DFT results

| Formula | Space group | Case | Functional | Remark | Result | expt. |
|---|---|---|---|---|---|---|
| SnGe3O4 | - | sheet | LDA | doubtful: it relaxed to a cell whose proportions differ from the given one's by over 8% | electron band mass 0.79 m_0 | - |
| Cd | I4/mmm | (101) facet, slab thickness = 13.9 Å | PBEsol | - | work function Φ 4.31 eV | Cd (P63/mmc): work function = 4.22 eV (polycrystal or average over low-index faces) |
| In2Ga3AlAs6 | Cm | neutral Ga_In (site 1 of 2), relative to the pure elements, supercell of 36 atoms | r2SCAN | - | defect formation energy -0.23 eV | - |
| IrCoAl2 | Fm-3m | (110) facet, slab thickness = 4.1 Å | RPBE | - | near-Fermi-level density of states (DOS, window half-width ≈ 0.2 eV) 1.139 states/eV per atom | - |
| wurtzite InN | - | (11-20) facet, slab thickness = 5.3 Å | PBEsol | - | ionization potential 5.28 eV | - |
| Ag2PdO2 | Immm | (010) facet, slab thickness = 6.8 Å | PBEsol | doubtful: it includes the strain energy of another functional's geometry | surface energy 1.05 J m⁻² | - |
| Pb2SSe | R-3m | (11-20) surface, 8.6 Å film | HSE06 | - | E_vac − E_CBM 3.24 eV | - |
| WMo3S8 | P-6m2 | neutral Li interstitial, 48-atom cell, from the pure elements | SCAN | doubtful: it includes the strain energy of another functional's geometry | defect formation energy -0.35 eV | - |
| SnSb2Te4 | - | Bi_Sn in a sheet, +1% in-plane biaxial strain, 1 in 4 substituted | rVV10 | doubtful: it includes the strain energy of another functional's geometry | substitution energy E_sub 0.83 eV | - |
| AlSc4N5 | I4/m | (100) facet, slab thickness = 13.9 Å | PBEsol | - | mean NN distance 2.095 Å; geometric slab thickness excluding atomic radii 13.28 Å; shortest interatomic distance d_min 1.952 Å | - |
| TiGe2O6 | C2 | (001) facet, slab thickness = 11.7 Å | revTPSS | - | theoretical energy band gap 4.28 eV | - |
| In4PAs2Sb | Amm2 | neutral V_In (next to 2 As and 2 P), relative to the pure elements, supercell of 32 atoms | PBE | - | defect formation energy 3.19 eV | - |
| wurtzite AlN | P63mc | C substituting for N, under +0.75% of biaxial strain in the (0001) plane, 1 in 18 | PBEsol | - | unit cell dimension a 3.138 Å; lattice parameter c 4.962 Å; mean dopant-site bond length (CN = 4) 1.957 Å; relative change in volume per atom 0.056 % | - |
| In3GaSe4 | P3m1 | P_Se (site 3 of 4), 1 in every 16 substituted | PBE+D3(BJ) | - | unit cell dimension a 3.979 Å; lattice parameter c 16.34 Å; mean dopant-site bond length (CN = 3) 2.506 Å; relative change in volume per atom -1.199 % | - |
| PtCuSn2 | Pnnm | (010) facet, slab thickness = 3.5 Å | PET-OMat-S (machine-learned potential) | - | surface energy 0.80 J m⁻² | - |
| PdNiSi2 | P21/m | (010) facet, slab thickness = 5.1 Å | PBE | - | near-Fermi-level density of states (DOS, window half-width ≈ 0.2 eV) 0.372 states/eV per atom | - |